## Hf(NMe2)4 adsorbed on GaN(10-10), with one NH2 on each top Ga and one H on each top N, coverage 1.01 per nm², intact
r2SCAN+rVV10 results
slab deformation energy: 0.39 eV
adsorbate contribution to the deformation energy: 0.46 eV
interaction energy between the distorted adsorbate and distorted surface: -2.00 eV
adsorption energy contribution from nonlocal vdW correlation: -0.83 eV

## WCl<sub>5</sub> on Si(100)-(2×1) where every dimer carries one NH<sub>2</sub> on one atom and one H on the other, the NH<sub>2</sub> always on the same side of the row, coverage 0.85 per nm², intact
r2SCAN+rVV10 results
remark: the gap nearly closes, so it's sensitive to the cell and method
slab deformation energy: 0.41 eV
adsorbate contribution to the deformation energy: 0.54 eV
interaction energy between the distorted adsorbate and distorted surface: -2.64 eV
adsorption energy contribution from nonlocal vdW correlation: -0.46 eV
adsorption-induced change in zero-point energy: 0.02 eV
highest adsorbate harmonic frequency: 385 cm^-1

## SiH2(NHtBu)2 adsorbed on chlorinated rutile TiO2(110), with 2.6 terminal Cl and 2.6 bridging Cl per nm², coverage 0.44 per nm², intact
r2SCAN+rVV10 results
remark: at best metastable, as a reacted form is lower in r2SCAN+rVV10; a bond of the surface opens
slab deformation energy: 0.19 eV
adsorbate contribution to the deformation energy: 0.14 eV
interaction energy between the distorted adsorbate and distorted surface: -1.69 eV
adsorption energy contribution from nonlocal vdW correlation: -0.73 eV

## GeH4 adsorbed on hydroxylated monoclinic HfO2(001), with 7.6 bridging OH per nm², coverage 0.95 per nm², intact
r2SCAN+rVV10 results
slab deformation energy: 0.02 eV
adsorbate contribution to the deformation energy: 0.01 eV
interaction energy between the distorted adsorbate and distorted surface: -0.37 eV
adsorption energy contribution from nonlocal vdW correlation: -0.19 eV
adsorption-induced change in zero-point energy: 0.03 eV
highest adsorbate harmonic frequency: 2193 cm^-1